densified amorphous SiO2, reaction Si-O + NH3 → Si-NH2 + H-O of one molecule with one Si-O bond, at one 1.62 Å bond picked as typical, with the attacked Si bonded to 4 O, and the leaving O to 2 Si at an angle of 125° to the bond by r²SCAN on r²SCAN+rVV10 geometries (remark: barely checked against measurements; the glass is a bond-switching model; probably about 0.2 eV too low, to judge by coupled cluster on molecules; a higher saddle may lie on the way) -> transition-state energy (relative to the free gas and the empty glass) 2.70 eV